DFT results

We ran DFT (LDA) on ordered Ga0.75Al0.25N (P3m1, trigonal) (+2.4% biaxial strain in the (0001) plane, other dimensions held) and found that its energy relative to the unstrained structure is 18.50 meV/atom and its average of the two in-plane principal stresses (tension taken as positive) is 11.12 GPa.